First-principles data

When YRhGe3 (P2/m, no. 10) is calculated with r²SCAN, the absorptive part ε2 of the interband dielectric function averaged from 800 to 2500 nm is 25.
We ran r²SCAN on UAl2Si (P4/mmm, no. 123) and found that its U 6d PDOS at EF (states/eV/U atom) is 0.33, its U 5f PDOS at EF (states/eV/U atom) is 1.18, its Al 3p PDOS at EF (states/eV/Al atom) is 0.16 and its Si 3p PDOS at EF (states/eV/Si atom) is 0.16.
When WRuIr2 (Cmcm) is calculated with r²SCAN, the bulk elastic modulus is 371 GPa.
When ferric tellurite (Pnma, no. 62) is calculated with r2SCAN+U, the average partial charge on iron by Bader partitioning is 1.96 e, the average partial charge on tellurium by Bader partitioning is 2.42 e and the average partial charge on oxygen by Bader partitioning is -1.24 e.
When LiIn(CN2)2 (Pbcn, no. 60) is calculated with r2SCAN + spin-orbit coupling, the spin splitting of the valence band is 0.00 meV, the spin-splitting parameter α of the valence band is 0.00 eV Å, the conduction band spin-splitting energy is 0.00 meV and the conduction-band spin-splitting coefficient α is 0.00 eV Å.
When LaMgSnBi (Pmmm, no. 47) is calculated with r2SCAN+rVV10, the bulk elastic modulus is 54 GPa.
When Cu2PdAsSe4 (I-4) is calculated with r²SCAN, the elastic constant C11 is 77.7 GPa, the elastic constant C12 is 63.1 GPa, the elastic constant C13 is 62.3 GPa, the elastic constant C33 is 89.7 GPa, the elastic constant C44 is 20.0 GPa and the elastic constant C66 is 14.2 GPa.
We ran r²SCAN on Sc2FeNiGa4 (Amm2, no. 38) and found that its average partial charge on scandium by Bader partitioning is 1.54 e, its average partial charge on iron by Bader partitioning is -0.50 e, its average partial charge on nickel by Bader partitioning is -0.84 e and its average partial charge on gallium by Bader partitioning is -0.44 e.
We ran r²SCAN on VWCrRh9 (R3m, no. 160) and found that its zz component of the Cr electric-field-gradient tensor in its principal axis system is 0.08 ×10²¹ V/m², its quadrupole asymmetry parameter for chromium is 0.00, its magnitude of e²qQ/h at the Cr site is 0.286 MHz and its max. NQR freq. (Cr) is 0.143 MHz.
When RaPb3Se4 (Cmmm) is calculated with HSE, the computed Eg is 1.3 eV.
We ran r²SCAN on La3Au2 (P4/mbm, no. 127) and found that its ε2^inter(3 eV) is 3.8 and its ε2^inter(5 eV) is 6.8.
We ran r²SCAN on LaIr4Ga (P6/mmm, no. 191) and found that its reflectance trough wavelength is 520 nm and its reflectance R(λ_dip) is 50 %.
When NbCo4Ag (F-43m, no. 216) is calculated with r²SCAN, the electronic density of states at the Fermi level N(EF) is 1.00 per eV per atom.
When BiMgZnO4 (Imma) is calculated with HSE, the computed Eg is 0.8 eV.
When RbTl3Mn2Cl9 (P-3m1, no. 164) is calculated with r²SCAN, the avg. spin mag. moment per Mn (own + induced) is 4.49 μB.
We ran r²SCAN on Y2Au2In3 (C2/m, no. 12) and found that its electronic density of states at the Fermi level N(EF) is 0.41 per eV per atom.